| Formula | Symmetry | Functional | Result | expt. |
|---|---|---|---|---|
| trigonal barium arsenide (Ba<sub>3</sub>As<sub>2</sub>) | P-3m1 | GGA-PBEsol | density 5.133 g/cm3; average nearest-neighbor distance 3.300 Å; cell parameter a 5.529 Å; mean first-shell distance at the Ba site 3.502 Å | Ba3As2 (phase not stated): density = 4.1 g/cm³ (288 K) |
| hexagonal yttrium gold telluride (Y<sub>2</sub>Au<sub>2</sub>Te) | P-6m2 | GGA-PBEsol | density 9.033 g/cm3; average nearest-neighbor distance 2.948 Å; cell parameter a 4.561 Å; c lattice constant 7.135 Å; average distance from the Au site to its 3 nearest neighbors 2.634 Å | - |
| rhombohedral B<sub>7</sub>N<sub>6</sub>Sb | R3m | r²SCAN | density 4.343 g/cm3; average nearest-neighbor distance 1.619 Å; cell parameter a 2.620 Å; c lattice constant 54.31 Å; average distance from the Sb site to its 4 nearest neighbors 2.566 Å | - |
| tetragonal BeGeP<sub>2</sub> | I-42d | r²SCAN | density 3.412 g/cm3; average nearest-neighbor distance 2.212 Å; cell parameter a 5.185 Å; c lattice constant 10.40 Å; average distance from the P site to its 4 nearest neighbors 2.250 Å | - |
| tetragonal intermetallic ZnPd<sub>3</sub> | I4/mmm | r²SCAN | density 10.98 g/cm3; average nearest-neighbor distance 2.730 Å; cell parameter a 3.903 Å; c lattice constant 7.635 Å; average distance from the Zn site to its 12 nearest neighbors 2.740 Å | - |
| rhombohedral lithium zinc arsenide (Li<sub>4</sub>ZnAs<sub>2</sub>) | R-3m | r²SCAN | density 2.922 g/cm3; average nearest-neighbor distance 2.483 Å; cell parameter a 4.483 Å; c lattice constant 23.80 Å; mean first-shell distance at the Li site 2.882 Å | - |
| AgPbSb | F-43m | GGA-PBEsol | density 9.095 g/cm3; average nearest-neighbor distance 2.959 Å; cell parameter a 6.833 Å; average distance from the Pb site to its 4 nearest neighbors 2.959 Å | - |
| tetragonal barium aluminum telluride (BaAl<sub>2</sub>Te<sub>4</sub>) | I422 | r²SCAN | density 4.613 g/cm3; average nearest-neighbor distance 2.779 Å; cell parameter a 8.665 Å; c lattice constant 6.728 Å; average distance from the Ba site to its 8 nearest neighbors 3.645 Å | - |
| rhombohedral Te<sub>3</sub>Se<sub>5</sub>O<sub>18</sub> | R3 | r2SCAN+D3(BJ) | density 5.296 g/cm3; average nearest-neighbor distance 1.785 Å; cell parameter a 9.057 Å; c lattice constant 14.11 Å; mean bond length at the Te site for 4-fold coordination 1.995 Å; mean bond length at the Se site for 4-fold coordination 1.828 Å | - |
| orthorhombic scandium gallium nitride (Sc<sub>2</sub>GaN<sub>3</sub>) | Cmcm | r²SCAN | density 5.162 g/cm3; average nearest-neighbor distance 2.131 Å; cell parameter a 4.476 Å; b-axis lattice constant 13.04 Å; c lattice constant 4.448 Å; average distance from the Ga site to its 6 nearest neighbors 2.192 Å | - |
| orthorhombic Cs<sub>2</sub>La<sub>2</sub>ZnCdTe<sub>6</sub> | Amm2 | r²SCAN | density 5.095 g/cm3; average nearest-neighbor distance 3.026 Å; cell parameter a 12.27 Å; b-axis lattice constant 4.640 Å; c lattice constant 17.03 Å; mean bond length at the Cd site for 4-fold coordination 2.861 Å | - |
| monoclinic KNa<sub>5</sub>O<sub>2</sub>S | Cm | GGA-PBEsol | density 1.879 g/cm3; average nearest-neighbor distance 2.350 Å; cell parameter a 6.144 Å; b-axis lattice constant 10.76 Å; c lattice constant 5.857 Å; conventional unit-cell parameter β 95.41 degrees | - |